Simulation summary

We ran HSE06 on Mn on Sn's site in rutile SnO2 (P42/mnm) (charge +1, spin 2, about C2v symmetry, nucleus: Mn with 6 O at 1.85 to 2.05 Å, part of the defect and with the most spin) (remark: transition-metal guests' couplings missed their lab check; the orbital term is left out, and may be large) and found that its principal ⁵⁵Mn hyperfine value (smallest in size) is -92.0 MHz, its principal ⁵⁵Mn hyperfine value (middle in size) is -104 MHz, its principal ⁵⁵Mn hyperfine value (largest in size) is -105 MHz and its core-polarization part of the isotropic ⁵⁵Mn hyperfine coupling is -192 MHz.
We ran HSE06 on Mn_{Ti} in anatase titanium(IV) oxide (charge +1, spin 2, about Cs symmetry, nucleus: Mn with 6 O at 1.84 to 1.94 Å, part of the defect and with the most spin) (remark: transition-metal guests' couplings missed their lab check; a lower, rearranged state exists; a state with opposed spins is lower; the ground state is unsure; the orbital term is left out, and may be large) and found that its principal ⁵⁵Mn hyperfine value (smallest in size) is -98.5 MHz, its principal ⁵⁵Mn hyperfine value (middle in size) is -103 MHz, its principal ⁵⁵Mn hyperfine value (largest in size) is -106 MHz and its core-polarization part of the isotropic ⁵⁵Mn hyperfine coupling is -182 MHz.